| compound | symmetry | functional | result |
|---|---|---|---|
| orthorhombic intermetallic Ca3MgZn | Cmcm | DFT (r2SCAN) | Zn 3d electron count per atom (filled states) 10; normalized first moment of the occupied Zn 3d projected density of states about EF -6.99 eV |
| monoclinic calcium magnesium bromide (CaMg2Br6) | C2/m | r²SCAN+rVV10 | Br 4p electron count per atom (filled states) 5.7; normalized first moment of the occupied Br 4p projected density of states about the VBM -1.43 eV |